Crystal, Symmetry, System, Method, Theoretical gap between filled and empty levels [eV]
In3Ga4AsSb6, "P1, No. 1", "neutral In monovacancy (site 3 of 3), 28-site supercell", r2SCAN+rVV10, 0.000
Mg2C3, "C2/m, No. 12", "P replacing C (5-fold site), 1 in every 24 substituted", DFT-HSE06, 0.000